First-principles data

Task: estimate the DFT-r2SCAN result for monoclinic Sc3Ti2TaN6 (C2/m, no. 12).
Answer: DOS at EF 0.33 per eV per atom